CaMg4Zn in Pmma / PBEsol / magnetic moment 0.00 μB/atom
ScBC in P6₃/mmc / anisotropic Eliashberg theory in r2SCAN / T_c (anisotropic Eliashberg, r2SCAN) 0.0 K
La6FeSn2 in Fm-3m / r2SCAN / avg. imaginary dielectric constant from band-to-band transitions (800–2500 nm) 33.8 / spectrally averaged (700–1350 nm) volume-normalised absorption of a small nanosphere in water 5.9 μm² per μm³ / spectrally averaged (400–700 nm) volume-normalised absorption of a small nanosphere in water 12.5 μm² per μm³
SrY₂O₄ in Cmcm, temperature: 300, mass of: Y, mass: 300.0 / Boltzmann equation in r2SCAN, with Y's mass set to 300 / κ_l,avg (300 K, BTE, r2SCAN, mass of one element modified) 6.42 W/m-K / phonon thermal conductivity κ_ph in the highest-κ direction at 300 K, from the Boltzmann equation with r2SCAN and a modified mass for one element 9.58 W/m-K / lowest directional κ_L at 300 K (r2SCAN, phonon BTE, mass of one element altered) 4.51 W/m-K / r2SCAN-BTE phonon thermal conductivity anisotropy factor (highest/lowest direction) at 300 K after changing the atomic mass of one element 2.12 / mean phonon thermal conductivity of the isotopically pure crystal at 300 K from the Boltzmann transport equation in r2SCAN, with the mass of one element altered 6.43 W/m-K / mean fractional linewidth ⟨Γ/ω⟩ at T = 300 K from the phonon BTE (r2SCAN, one element assigned a different mass) 2.07 %